Computed values

Formula, Symmetry, Theory, Result
C₂₂H₃₂CoN₂O₁₀, "P1, no. 1", r2SCAN+rVV10, "electron DOS mass m_de 14 m0; 300 K effective density of conduction-band states N_C 1.3e+21 cm^-3; energy distance to the next-lowest conduction band with the same spin orientation 1.23 eV; energy of the opposite-spin conduction band minimum above the CBM 1.58 eV; m*_DOS,h 13 m0; 300 K effective density of valence-band states N_V 1.2e+21 cm^-3"
Cu1 F6 Mg2, "P4₂/mnm, no. 136", r²SCAN, "electron DOS mass m_de 41 m0; 300 K effective density of conduction-band states N_C 6.6e+21 cm^-3; energy distance to the next-lowest conduction band with the same spin orientation 0.00 eV; m*_DOS,h 43 m0; 300 K effective density of valence-band states N_V 7.1e+21 cm^-3; separation of the two highest valence bands in the VBM spin channel 0.00 eV"
Ac4 Cu1 O7, "C2/m, no. 12", r²SCAN, "electron DOS mass m_de 3.7 m0; 300 K effective density of conduction-band states N_C 1.8e+20 cm^-3; energy distance to the next-lowest conduction band with the same spin orientation 2.19 eV; hole effective mass m_p* 0.67 m0; m*_DOS,h 2.4 m0; 300 K effective density of valence-band states N_V 9.3e+19 cm^-3"
Mg1 Sb2 Te4, "R-3m, no. 166", r2SCAN+rVV10, "electron DOS mass m_de 0.60 m0; 300 K effective density of conduction-band states N_C 1.2e+19 cm^-3; energy separation between the two lowest conduction bands 0.30 eV; hole effective mass m_p* 0.44 m0; m*_DOS,h 0.42 m0; 300 K effective density of valence-band states N_V 6.7e+18 cm^-3"